Q: What does PBEsol give for Co_5/GaN(10-10) (clean surface) (lowest form found, unreacted with the surface) (remark: the same calculation in r2SCAN+rVV10 missed its lab check; its magnetic state differs between methods)?
A: The binding energy per atom against isolated adatoms (positive if bound) is 1.38 eV, the energy to detach one atom as an isolated adatom is 1.79 eV, the energy per atom relative to the bulk metal is 1.61 eV, the binding energy per atom against free atoms (positive if bound) is 4.21 eV and the energy to split into adsorbed clusters of 3 and 2 atoms is 1.18 eV.

Q: What does r²SCAN+rVV10 give for Al ad-cluster of 6 atoms on Co(0001) (lowest form found, unreacted with the surface) (remark: this method missed its lab check; a larger cell may hold a lower, longer shape)?
A: The binding energy per atom against isolated adatoms (positive if bound) is 0.27 eV, the energy per atom relative to the bulk metal is -0.46 eV, the binding energy per atom against free atoms (positive if bound) is 4.19 eV, the energy to split into adsorbed clusters of 4 and 2 atoms is 0.93 eV and the energy to split into adsorbed clusters of 3 and 3 atoms is 0.55 eV.

Task: estimate the r²SCAN+rVV10 result for W_2/GaAs(110) (clean surface) (lowest form found, including any reaction with the surface) (remark: this method missed its lab check; it reacts with the surface, and a lower structure may well be missing).
Answer: binding energy per atom against isolated adatoms (positive if bound) 1.54 eV, energy per atom relative to the bulk metal 2.79 eV and binding energy per atom against free atoms (positive if bound) 5.56 eV

Q: What does PBEsol give for a 2-atom Mn cluster on bare TiN(100) (lowest form found, unreacted with the surface) (remark: the same calculation in r2SCAN+rVV10 missed its lab check)?
A: The binding energy per atom against isolated adatoms (positive if bound) is 0.64 eV, the energy to detach one atom as an isolated adatom is 1.27 eV and the binding energy per atom against free atoms (positive if bound) is 2.49 eV.